First-principles data

We ran GGA-PBEsol on SrCoPdGa in Pmm2, No. 25 ((1,1) superlattice) and found that its total magnetic moment per atom is 0.24 μ_B/atom.